{"formula": "MgAgCu2", "sg": "#123", "case": "with the lattice vectors of MgRhCu2", "xc": "DFT-PBEsol", "phonon resistivity ρph perpendicular to c at T = 300 K [μΩ·cm]": 2.908, "c-axis ρe-ph at 300 K [μΩ·cm]": 3.387, "electron-phonon coupling strength λ": 0.177, "electron mean free path λ (300 K) [nm]": 25.46}
{"formula": "Ta4Co3", "sg": "P6/mmm", "xc": "DFT-r2SCAN", "phonon resistivity ρph perpendicular to c at T = 300 K [μΩ·cm]": 49.84, "c-axis ρe-ph at 300 K [μΩ·cm]": 22.98, "electron-phonon coupling strength λ": 0.538, "electron mean free path λ (300 K) [nm]": 3.470}